Computed values

4H-silicon carbide, nearest-neighbor C_Si–Va_Si pair, 4H polytype, charge -3, spin 1/2, on the hexagonal site of Si and the quasi-cubic site of Si, about Cs symmetry, nucleus: C with 4 C at 1.57 to 1.69 Å, part of the defect, 1.57 Å from the atom with the most spin
functional: DD-PBE0 on HSE06 geometries
isotropic ¹³C hyperfine coupling a: -26.9 MHz
axial ¹³C hyperfine coupling b (A∥ = a + 2b): 0.79 MHz
net spin on the atom (in its Voronoi cell): -0.009 electrons